Calculated properties

## Na$_{2}$LuAgI$_{6}$ [Fm-3m]
GGA-PBEsol results
formation energy: -1.09 eV/atom

## zinc-blende GeC [F-43m], +1% biaxial strain in the (001) plane
GLLB-SC results
electron effective mass: 0.33 m_e

## Hf$_{2}$SnSiO$_{8}$ [I-4m2], biaxially strained by -3% in the (110) plane
PET-OMAD-S (machine-learned potential) results
energy relative to the unstrained cell: 20.49 meV/atom
mean in-plane stress, positive in tension: -9.366 GPa

## NbSi7C8 [P3m1]
AM05 results
density of states within about 0.4 eV of the Fermi level: 0.128 states/eV per atom

## PdSi [F-43m]
GGA-PBEsol results
density of states at the Fermi level: 0.437 states/eV per atom
mean Fermi velocity: 9.903 10⁵ m/s
energy relative to the Pnma structure: 602.7 meV/atom

## NbW$_{3}$O$_{8}$ [Cm]
GGA-PBE results
remark: doubtful: it includes the strain energy of another functional's geometry
formation energy: -1.93 eV/atom

## Pd$_{3}$Ru$_{2}$PtSi$_{3}$ [Amm2], (001)-plane biaxial strain: +2%, cell clamped out of plane
GGA-PBEsol results
density of states within about 0.2 eV of the Fermi level: 0.562 states/eV per atom
energy relative to the unstrained cell: 14.53 meV/atom
mean in-plane stress, positive in tension: 8.377 GPa

## Ni2PtPd [Pmmm]
rSCAN results
density of states within about 0.2 eV of the Fermi level: 1.137 states/eV per atom
mean Fermi velocity: 3.066 10⁵ m/s
spin polarisation near the Fermi level: -69.08 %
largest spin moment on one atom: 0.879 μB

## Ga$_{2}$SeS [P-6m2]
rev-vdW-DF2 results
calculated smallest direct gap: 0.906 eV

## CSiO$_{4}$ [C222$_{1}$]
GGA-PBEsol results
density: 2.825 g/cm³
mean distance to the nearest neighbour: 1.426 Å
lattice constant a: 6.263 Å
lattice constant b: 6.266 Å
lattice constant c: 6.237 Å
mean distance from the C site to its 4 nearest neighbours: 1.386 Å

## CdSnS$_{2}$ [P4/nmm]
r²SCAN results
remark: doubtful: it includes the strain energy of another functional's geometry
formation energy: -0.34 eV/atom

## BaLi$_{2}$ [P6/mmm]
r²SCAN results
formation energy: 0.05 eV/atom

## InScN$_{2}$ [P3m1], +1% axial strain in the [1-100] direction
rev-vdW-DF2 results
electron effective mass: 0.20 m_e

## magnesite (MgCO3) [R-3c]
r²SCAN results
lowest optical phonon at the zone centre (negative if imaginary): 218.4 cm⁻¹
mean electronic relative permittivity: 2.663
long-wavelength refractive index (mean over directions): 1.632
birefringence (extraordinary less ordinary index): -0.177
experimental value: refractive index 1.65 (magnesite, orientation-averaged, visible, relative to air), size of the birefringence 0.191 (magnesite, at 589 nm, uniaxial negative)

## hcp Hf, +2% strain along [11-20], no Poisson relaxation
r²SCAN results
density of states within about 0.2 eV of the Fermi level: 0.668 states/eV per atom
mean Fermi velocity: 4.656 10⁵ m/s
energy relative to the unstrained cell: 4.967 meV/atom
uniaxial stress, positive in tension: 3.574 GPa

## Ge$_{5}$Si$_{2}$C [P3m1], biaxially strained by -0.5% in the (0001) plane
GFN1-xTB (tight binding) results
density of states within about 0.2 eV of the Fermi level: 0.156 states/eV per atom
energy relative to the unstrained cell: 0.519 meV/atom
mean in-plane stress, positive in tension: -0.857 GPa

## Hf$_{2}$TiCrN$_{4}$ [P2/m]
HSEsol results
calculated band gap: 0.00 eV

## PdWTe$_{4}$ [P-3m1]
rev-vdW-DF2 results
density: 8.370 g/cm³
mean distance to the nearest neighbour: 2.736 Å
lattice constant a: 3.708 Å
lattice constant c: 13.34 Å
mean distance from the W site to its 6 nearest neighbours: 2.771 Å

## ZrTiN$_{2}$ [Cmmm], biaxially strained by -1% in the (010) plane
LDA results
density of states within about 0.4 eV of the Fermi level: 0.380 states/eV per atom

## GaB$_{5}$N$_{4}$P$_{2}$ [Amm2], under 0.5 GPa pressure
PBE+D3(BJ) results
calculated band gap: 0.16 eV

## Pt2Ni2SiGe3 [Pm]
MACE-MPA-0 (machine-learned potential) results
formation energy: -0.44 eV/atom

## wurtzite GaN [P63mc], +0.8% biaxial strain in the (10-10) plane
GGA-PBE results
energy relative to the unstrained cell: 1.602 meV/atom
mean in-plane stress, positive in tension: 2.820 GPa

## Pb$_{2}$TiSnO$_{6}$ [P4/mmm]
GGA-PBE results
formation energy: -1.69 eV/atom

## In$_{2}$GaN$_{2}$As [Imm2]
PET-OMAD-S (machine-learned potential) results
shear modulus (Hill average): 39.68 GPa
Young's modulus (Hill average): 105.3 GPa
Poisson's ratio (Hill average): 0.327
Vickers hardness (empirical estimate): 5.991 GPa
longitudinal speed of sound in a polycrystal: 4.924 km/s
transverse speed of sound in a polycrystal: 2.498 km/s